| crystal | space group | case | theory | remark | result |
|---|---|---|---|---|---|
| BaNiPF | P4/nmm | -1.6% biaxial strain in the (001) plane | HISS | - | DOS within ~0.2 eV of E$_F$ 0.273 states/eV per atom |
| Ni$_4$CuAl$_3$ | P4/mmm, No. 123 | - | DFT-r2SCAN | - | basal-plane resistivity due to electron-phonon scattering at room temperature 6.593 micro-ohm cm; c-axis electron-phonon resistivity at room temperature 7.807 micro-ohm cm; electron-phonon coupling strength λ 0.221; mean free path of electrons at room temperature 15.59 nm |
| MgTaNi$_2$ | Fm$\bar{3}$m, No. 225 | - | DFT-PBEsol | - | DOS within ~0.2 eV of E$_F$ 0.865 states/eV per atom; average v$_F$ 3.164 10⁵ m/s; G$_{Hill}$ 67.11 GPa; aggregate Young's modulus Y (VRH) 178.0 GPa; C$_{11}$ 231.5 GPa; C$_{12}$ 140.1 GPa |
| RuNi$_8$ | I4/mmm, No. 139 | - | HLE17 | - | DOS within ~0.2 eV of E$_F$ 1.006 states/eV per atom; spin polarization near the Fermi level -76.41 %; largest on-site spin moment 1.926 Bohr magnetons |
| InAlPBi | P-4m2 | - | DFT-r2SCAN | - | formation energy per atom -0.18 eV/atom |
| ordered MgSe$_{0.75}$Te$_{0.25}$ | Cm, No. 8 | -1% uniaxial strain along [010] | r²SCANh+SOC | - | theoretical lowest direct bandgap 2.981 eV |
| ordered MgBiS$_2$I$_{0.5}$Br$_{0.5}$ | Cm, No. 8 | - | DFT (LDA) | - | electron effective mass m* 0.34 m_e |
| BeCdSe$_2$ | P$\bar{4}$m2, No. 115 | on the lattice of BeZnSe2 | DFT-PBEsol | without LO-TO splitting | highest Γ-point phonon frequency 535 cm-1 |